La4Pd3Rh in P-1 | MACE-MPA-0 (machine-learned potential) | average volume per atom 25.6 Å³ per atom
Al$_4$In$_2$YGd in P4/mmm | r2SCAN | average volume per atom 21.0 Å³ per atom